r2SCAN+rVV10 gives a (100)-oriented surface of ReTe3 (space group Im-3) a work function of 4.75 eV.
r²SCAN gives a (001)-oriented surface of Ta4CN3 (space group C2) a work function of 3.77 eV.
r²SCAN predicts that a (110)-oriented surface of NbO-type ReN has a work function of 4.19 eV.
r²SCAN gives a (01-15)-oriented surface of In2Al2C (space group R-3m) a work function of 3.85 eV.
LDA gives a (111)-oriented surface of B2 PdIn a work function of 4.71 eV.
r²SCAN gives a (112)-oriented surface of Ti2CuAuSi2 (space group Immm) a work function of 4.76 eV.
r²SCAN gives a (11-20)-oriented surface of Zr9O2N4 (space group P-3c1) a work function of 3.45 eV.
GGA-PBEsol predicts that a (01-12)-oriented surface of Ba2Cu2Te (space group R-3m) has a work function of 3.27 eV.
r²SCAN gives the (10-14) surface of Ta3VP4 (space group P63/mmc) a work function of 4.22 eV.
r2SCAN+rVV10 predicts that the (0001) surface of InHf2AsTe2 (space group P-3m1) has a work function of 3.36 eV.
r2SCAN+rVV10 predicts that a (10-12)-oriented surface of La3Bi2Se (space group P-3m1) has a work function of 3.17 eV.
r²SCAN predicts that a (0001)-oriented surface of Y5Si3C (space group P6_3/mcm) has a work function of 2.47 eV.
r²SCAN predicts that a (110)-oriented surface of PtCr2O6 (space group P4_2/mnm) has a work function of 6.40 eV.
GGA-PBEsol predicts that the (101) surface of LaNiRu (space group Imma) (no spin) has a work function of 2.60 eV.
r²SCAN gives a (10-1)-oriented surface of Ti3TaOs5Ge (space group P2_1/m) a work function of 3.96 eV.
r2SCAN+rVV10 gives a (010)-oriented surface of K2PdHg2 (space group Cmce) a work function of 1.98 eV.